{"formula": "MgZn7Se8", "sg": "F-43m", "case": "Li on Mg's site, an ordered alloy, in the growth that favours it most, with chemical potentials relative to the elements of -2.13 eV for Li and -2.91 eV for Mg", "xc": "r2SCAN with HSE06 band edges + a hydrogenic model with r2SCAN's band mass", "remark": "not checked against measurements", "defect formation energy ΔH_D,q (q = 0, E_F = E_V) [eV]": 1.10}
{"formula": "Al2SbAs", "sg": "P-4m2", "case": "Te on As's site, an ordered alloy, in the growth that favours it most, with chemical potentials relative to the elements of -0.88 eV for Te and -1.22 eV for As", "xc": "r2SCAN+rVV10 with HSE06 band edges + a hydrogenic model with r2SCAN's band mass", "remark": "not checked against measurements", "defect formation energy ΔH_D,q (q = 0, E_F = E_V) [eV]": 0.55}
{"formula": "1T-hafnium disulphide", "sg": "P-3m1", "case": "Mn_i, in the growth that favours it most, with chemical potentials relative to the elements of -0.48 eV for Mn", "xc": "r2SCAN+rVV10 with HSE06 band edges", "remark": "a lower state may be missing; not checked against measurements", "defect formation energy ΔH_D,q (q = +2, E_F = E_V) [eV]": -3.08, "defect formation energy ΔH_D,q (q = +1, E_F = E_V) [eV]": -1.40, "energy of defect formation with the Fermi level at the gap centre [eV]": -1.23}
{"formula": "Si2ON2", "sg": "Cmc21", "case": "Sr on Si's site, with the pure elements as reservoirs", "xc": "HSE06", "remark": "not checked against measurements", "defect formation energy ΔH_D,q (q = 0, E_F = E_V) [eV]": 7.16}